[r2SCAN] Ba3FeSn2O9 [P-3m1], +1.6% uniaxial strain along [11-20], other dimensions held: mean distance to the nearest neighbour = 2.184 Å, shortest distance from Fe to its first shell of neighbours = 1.958 Å, longest distance from Fe to its first shell of neighbours = 2.001 Å